We ran LAK on cinnabar (HgS) and found that its calculated excess of the least direct gap over the band gap in LAK is 0.04 eV.